r2SCAN+rVV10 run on C₇H₄Ag₂O₆S (P-1, No. 2) finished: Vzz(S) = -1.64 ×10²¹ V/m², η of the EFG at S = 0.50, S quadrupolar coupling constant CQ (absolute value) = 2.75 MHz, highest NQR transition frequency for S = 1.43 MHz